| Formula | Space group | Case | Theory | Remark | Result | experiment |
|---|---|---|---|---|---|---|
| HfAuSn | F-43m | - | HSE06 hybrid DFT | - | lowest optical phonon at the zone centre (negative if imaginary) 128.5 cm⁻¹ | - |
| hexagonal MnCoGe | P63/mmc | -3% uniaxial strain along [11-20] | DFT (PBEsol) | - | lowest optical phonon at the zone centre (negative if imaginary) 96.47 cm⁻¹ | - |
| rubidium hafnium chloride | P-3m1 | lattice fixed to that of Rb2TiCl6 | r2SCAN meta-GGA | - | lowest optical phonon at the zone centre (negative if imaginary) 42.84 cm⁻¹; mean electronic relative permittivity 2.942; long-wavelength refractive index (mean over directions) 1.715; birefringence (extraordinary less ordinary index) -0.024 | - |
| ordered Si0.25Ge0.75 | R3m | +3% equibiaxial strain in (0001) | GFN1-xTB (tight binding) | - | lowest optical phonon at the zone centre (negative if imaginary) 48.21 cm⁻¹ | - |
| TaAl2 | Cmmm | - | SevenNet-l3i5 (machine-learned potential) | - | lowest optical phonon at the zone centre (negative if imaginary) 100.1 cm⁻¹ | - |
| LiNbOsPb | F-43m | lattice fixed to that of LiNbOsSn | MACE-MPA-0+D3(BJ) (machine-learned potential) | - | lowest optical phonon at the zone centre (negative if imaginary) 173.6 cm⁻¹ | - |
| InS | Pnnm | -1% biaxial strain in the (100) plane | DFT (PBEsol) | - | lowest optical phonon at the zone centre (negative if imaginary) 39.65 cm⁻¹; mean electronic relative permittivity 10.22; long-wavelength refractive index (mean over directions) 3.197 | - |
| RbLiZnF6 | P312 | - | r2SCAN meta-GGA | doubtful: a missing or small moment may come from starting with too little spin, or none | lowest optical phonon at the zone centre (negative if imaginary) 63.53 cm⁻¹ | - |
| In2Ga2PSb3 | P3m1 | - | PET-OMAD-S (machine-learned potential) | - | lowest optical phonon at the zone centre (negative if imaginary) 26.75 cm⁻¹ | - |
| cubic CaSiO3 perovskite | Pm-3m | +4.5% biaxial strain in the (110) plane, other dimensions held | DFT (PBEsol) | - | lowest optical phonon at the zone centre (negative if imaginary) 121.0 cm⁻¹; mean electronic relative permittivity 3.954; long-wavelength refractive index (mean over directions) 1.988 | unstrained CaSiO3 (wollastonite, P-1): refractive index 1.63 (at 589 nm, single value) |
| PbCd5Se6 | C2/m | lattice fixed to that of PbSn5Se6 | DFT (PBEsol) | doubtful: a control may not isolate what it is meant to, or may not be quite as described | lowest optical phonon at the zone centre (negative if imaginary) -39.21 cm⁻¹ | - |
| CdIn2GeN4 | I-42m | - | PBEsol+D3 | - | lowest optical phonon at the zone centre (negative if imaginary) 107.2 cm⁻¹ | - |
| TlHBr | Immm | - | r2SCAN meta-GGA | - | lowest optical phonon at the zone centre (negative if imaginary) 22.07 cm⁻¹; mean electronic relative permittivity 3.534; long-wavelength refractive index (mean over directions) 1.880 | - |
| orthorhombic beryllium silicon nitride | - | -1.6% equibiaxial strain in (001) | DFT (PBEsol) | - | lowest optical phonon at the zone centre (negative if imaginary) 285.6 cm⁻¹; mean electronic relative permittivity 4.594; long-wavelength refractive index (mean over directions) 2.143 | - |
| BaMnGe | P4/nmm | 3 GPa | DFT (PBEsol) | - | lowest optical phonon at the zone centre (negative if imaginary) 73.11 cm⁻¹ | - |
| K2SnCl2I4 | C2/m | - | r2SCAN+D3(BJ)-ATM | - | lowest optical phonon at the zone centre (negative if imaginary) -28.17 cm⁻¹ | - |
| Pt2InZn | Pmmm | - | PET-OMAD-S (machine-learned potential) | - | lowest optical phonon at the zone centre (negative if imaginary) 64.60 cm⁻¹ | - |
| Zr2Te3SeCl4 | Cm | sheared by +1.5% between the [100] and [010] axes | PET-MAD-S 1.6 (machine-learned potential) | - | lowest optical phonon at the zone centre (negative if imaginary) 43.80 cm⁻¹ | - |
| SrNiMn2 | R3m | - | PET-OMat-S (machine-learned potential) | not the ground state | lowest optical phonon at the zone centre (negative if imaginary) 72.76 cm⁻¹ | - |
| Sn2CuIn | P4/mmm | lattice fixed to that of Ag2CuIn | r2SCAN meta-GGA | - | lowest optical phonon at the zone centre (negative if imaginary) -38.07 cm⁻¹ | - |
| Ag3TaTe4 | P-43m | - | r2SCAN meta-GGA | - | lowest optical phonon at the zone centre (negative if imaginary) 36.20 cm⁻¹; mean lattice thermal conductivity at 300 K 2.477 W/(m K); mean lattice thermal conductivity at 300 K with a single isotope of each element 2.488 W/(m K) | - |
| VRh | Cmmm | - | DFT (PBEsol) | - | lowest optical phonon at the zone centre (negative if imaginary) 140.3 cm⁻¹ | - |
| CsRb2BiF6 | R3 | +0.5% equibiaxial strain in (0001) | DFT (PBEsol) | - | lowest optical phonon at the zone centre (negative if imaginary) 59.73 cm⁻¹; mean electronic relative permittivity 2.271; long-wavelength refractive index (mean over directions) 1.507; birefringence (extraordinary less ordinary index) -0.017 | - |
| ScGaAlN3 | P3m1 | - | PET-MAD-S 1.6 (machine-learned potential) | - | lowest optical phonon at the zone centre (negative if imaginary) 140.4 cm⁻¹ | - |
| Sn4GePb3 | Pmm2 | - | r2SCAN meta-GGA | - | lowest optical phonon at the zone centre (negative if imaginary) 16.91 cm⁻¹ | - |
| BeAg2TiSe4 | I-4 | - | r2SCAN meta-GGA | - | lowest optical phonon at the zone centre (negative if imaginary) 32.43 cm⁻¹ | - |
| TaVNi6 | Cmmm | - | SevenNet-0 (machine-learned potential) | - | lowest optical phonon at the zone centre (negative if imaginary) 70.78 cm⁻¹ | - |
| KRbMg3GeP4 | P2 | - | PET-MAD-S 1.6+D3(BJ) (machine-learned potential) | - | lowest optical phonon at the zone centre (negative if imaginary) 64.40 cm⁻¹ | - |
| PdAlTe4 | C2/m | -2.4% equibiaxial strain in (001) | PET-OMAD-S (machine-learned potential) | - | lowest optical phonon at the zone centre (negative if imaginary) 55.67 cm⁻¹ | - |
| CdZn3S3Te | P3m1 | -1.5% uniaxial strain along [1-100] | PET-MAD-S 1.6 (machine-learned potential) | - | lowest optical phonon at the zone centre (negative if imaginary) 40.16 cm⁻¹ | - |
| Sn2TeSe4S2 | C2 | - | DFT-LDA | - | lowest optical phonon at the zone centre (negative if imaginary) 55.39 cm⁻¹ | - |
| Ti4Al3 | P6/mmm | - | DFT (PBEsol) | - | lowest optical phonon at the zone centre (negative if imaginary) 162.3 cm⁻¹ | - |